Simulation summary

Task: estimate the r2SCAN result for beta-YF₃(001) (2 F termination above F).
Answer: surface relaxation Δz of the outer F atoms (relative to the slab center, outward positive) 0.40 angstrom

Q: What does r2SCAN+rVV10 give for Sb₂Se₃(021) (P2₁/c) (2 Se termination above Sb)?
A: The surface relaxation Δz of the outer Se atoms (relative to the slab center, outward positive) is -0.02 angstrom.

Task: estimate the r2SCAN result for the (11-20) surface of ZnP2N4 (R-3) (ending in ZnP2 over 6 N).
Answer: surface relaxation Δz of the outer Zn atoms (relative to the slab center, outward positive) -0.59 angstrom

Q: What does r2SCAN give for La₅Si₃N₉(111) (Cmce) (N termination above N (out of SiN), Si, half a layer of N, Si (out of SiN), LaN, N, N and La)?
A: The surface relaxation Δz of the outer N atoms (relative to the slab center, outward positive) is 0.14 angstrom.

Q: What does r2SCAN give for MoB₃(101̄1) (R3̄m) (2 B termination above Mo, 2 B and Mo)?
A: The surface relaxation Δz of the outer B atoms (relative to the slab center, outward positive) is -0.03 angstrom.

Task: estimate the r2SCAN+U result for CuNiO₂(100) (C2/m) (O termination above CuNi).
Answer: surface relaxation Δz of the outer O atoms (relative to the slab center, outward positive) -0.18 angstrom

Task: estimate the r2SCAN result for the (101) surface of BaPd2Sb2 (P4/nmm) (ending in half a plane of Ba over PdSb).
Answer: surface relaxation Δz of the outer Ba atoms (relative to the slab center, outward positive) -0.23 angstrom

Task: estimate the r2SCAN result for Ru₂FeAl(110) (Fm3̄m) (Ru₂FeAl termination above Ru₂FeAl).
Answer: surface relaxation Δz of the outer Fe atoms (relative to the slab center, outward positive) -0.04 angstrom, surface relaxation Δz of the outer Al atoms (relative to the slab center, outward positive) 0.06 angstrom and surface relaxation Δz of the outer Ru atoms (relative to the slab center, outward positive) -0.08 angstrom

Q: What does r2SCAN give for Pt₂Al(001) (Pnma) (Pt termination above Al)?
A: The surface relaxation Δz of the outer Pt atoms (relative to the slab center, outward positive) is -0.24 angstrom.

Q: What does r2SCAN+rVV10 give for In₃Te₄(0001) (R3̄m) (Te termination above In)?
A: The surface relaxation Δz of the outer Te atoms (relative to the slab center, outward positive) is 0.02 angstrom.

Q: What does r2SCAN give for the (0001) surface of Cs2TcF6 (P-3m1) (ending in Cs over 3 F)?
A: The surface relaxation Δz of the outer Cs atoms (relative to the slab center, outward positive) is -0.12 angstrom.

Q: What does r2SCAN give for LuCuO₂(011̄2) (R3̄m) (O termination above LuCu)?
A: The surface relaxation Δz of the outer O atoms (relative to the slab center, outward positive) is -0.12 angstrom.

Q: What does r2SCAN+rVV10 give for the (010) surface of Ca5Se4S (Immm) (ending in Ca5Se4S over Ca5Se4S)?
A: The surface relaxation Δz of the outer Ca atoms (relative to the slab center, outward positive) is -0.08 angstrom, the surface relaxation Δz of the outer Se atoms (relative to the slab center, outward positive) is 0.07 angstrom and the surface relaxation Δz of the outer S atoms (relative to the slab center, outward positive) is -0.06 angstrom.

Q: What does r2SCAN+rVV10 give for AgBS₂(131̄) (C2/c) (S termination above B)?
A: The surface relaxation Δz of the outer S atoms (relative to the slab center, outward positive) is -0.06 angstrom.

Q: What does r2SCAN give for EuSn₃(111) (Pm3̄m) (EuSn₃ termination above EuSn₃)?
A: The surface relaxation Δz of the outer Sn atoms (relative to the slab center, outward positive) is -0.03 angstrom and the surface relaxation Δz of the outer Eu atoms (relative to the slab center, outward positive) is -0.09 angstrom.

Task: estimate the r2SCAN result for the (110) surface of Al2Si2O7 (C2/c) (ending in O (out of SiO) over Si (out of SiO) and O).
Answer: surface relaxation Δz of the outer O atoms (relative to the slab center, outward positive) -0.09 angstrom

Q: What does r2SCAN+rVV10 give for InBi(100) (P4/nmm) (InBi termination above InBi)?
A: The surface relaxation Δz of the outer In atoms (relative to the slab center, outward positive) is -0.12 angstrom and the surface relaxation Δz of the outer Bi atoms (relative to the slab center, outward positive) is 0.00 angstrom.

Q: What does r2SCAN+rVV10 give for SrAg₂SiSe₄(011) (I222) (half a layer of Sr termination above Se)?
A: The surface relaxation Δz of the outer Sr atoms (relative to the slab center, outward positive) is -0.66 angstrom.

Q: What does r2SCAN give for BaPdAuIn₂(100) (P4/nmm) (BaPdAuIn₂ termination above BaPdAuIn₂)?
A: The surface relaxation Δz of the outer Ba atoms (relative to the slab center, outward positive) is -0.11 angstrom, the surface relaxation Δz of the outer Pd atoms (relative to the slab center, outward positive) is -0.28 angstrom and the surface relaxation Δz of the outer Au atoms (relative to the slab center, outward positive) is -0.23 angstrom.

Task: estimate the r2SCAN result for NiPtSi₂(111̄) (P2₁/m) (Ni termination above Si).
Answer: surface relaxation Δz of the outer Ni atoms (relative to the slab center, outward positive) -0.68 angstrom

Task: estimate the r2SCAN+U result for NiSnTeO₆(0001) (P3̄1c) (half a layer of Sn termination above 3 O).
Answer: surface relaxation Δz of the outer Sn atoms (relative to the slab center, outward positive) 0.01 angstrom

Task: estimate the r2SCAN result for Pd₂TiIn(100) (Fm3̄m) (half a layer of Pd termination above TiIn).
Answer: surface relaxation Δz of the outer Pd atoms (relative to the slab center, outward positive) -0.13 angstrom

Q: What does r2SCAN give for chalcopyrite MgGeP₂(110) (P termination above MgGe)?
A: The surface relaxation Δz of the outer P atoms (relative to the slab center, outward positive) is 0.25 angstrom.

Q: What does r2SCAN give for ZrCoP(210) (Pnma) (P termination above Zr)?
A: The surface relaxation Δz of the outer P atoms (relative to the slab center, outward positive) is -0.01 angstrom.

Q: What does r2SCAN give for the (011) surface of ZrNF (P21/c) (ending in F over ZrN2)?
A: The surface relaxation Δz of the outer F atoms (relative to the slab center, outward positive) is -0.21 angstrom.

Q: What does r2SCAN give for a (110)-oriented surface of YAM (Y₄Al₂O₉) (O (out of 3 O) termination above Y, 2 O (out of 3 O) and O)?
A: The surface relaxation Δz of the outer O atoms (relative to the slab center, outward positive) is -0.38 angstrom.

Q: What does r2SCAN+rVV10 give for K₂PdP₂(010) (Cmcm) (K termination above 2 P) (remark: The ionisation energy lies outside the usual range, so it may be wrong)?
A: The surface relaxation Δz of the outer K atoms (relative to the slab center, outward positive) is -0.07 angstrom.

Task: estimate the r2SCAN result for Ag₂SiO₃(011) (P2₁2₁2₁) (half a layer of Ag termination above Ag).
Answer: surface relaxation Δz of the outer Ag atoms (relative to the slab center, outward positive) -0.68 angstrom

Task: estimate the r2SCAN result for KLi₃GeO₄(001) (P1̄) (O termination above O and Li).
Answer: surface relaxation Δz of the outer O atoms (relative to the slab center, outward positive) -0.18 angstrom

Q: What does r2SCAN give for LaCoSb₂(101) (P4/nmm) (Sb termination above CoSb)?
A: The surface relaxation Δz of the outer Sb atoms (relative to the slab center, outward positive) is 0.06 angstrom.

Task: estimate the r2SCAN result for the (10-10) surface of Nb2CP (P63/mmc) (ending in P (out of Nb2P) over 2 Nb (out of Nb2P) and 2 C).
Answer: surface relaxation Δz of the outer P atoms (relative to the slab center, outward positive) 0.01 angstrom

Q: What does r2SCAN+rVV10 give for Sr₂GeSe₂S₂(010) (Ama2) (S termination above 2 Se, Ge, Sr, S and 2 Sr)?
A: The surface relaxation Δz of the outer S atoms (relative to the slab center, outward positive) is 0.06 angstrom.